Q: What does DFT (LDA) give for Ir1 Ni5 (P-62m) (+0.75% (0001) biaxial strain)?
A: The strain energy is 1.911 meV/atom and the average in-plane normal stress (+ tensile, − compressive) is 3.488 GPa.